First-principles data

compound, case, theory, remark, final KE of the retained atoms (t = 276 fs) [eV], ΔE_pot(t_end = 276 fs) [eV], total energy absorbed by the damping that represents the bulk at the final time of 276 fs [eV]
α-cristobalite SiO2(101) with 4.9 F per nm², "one impact of a neutral 25 eV Ar atom, incident along the normal, aimed at a point 0.1 Å from the highest Si atom, on a line that passes 0.72 Å from F 1.3 Å above the top and 0.10 Å from Si 0.1 Å below the top, slab at 0 K", r2SCAN molecular dynamics, "one trajectory, not a mean", 6.13, 11.01, 6.47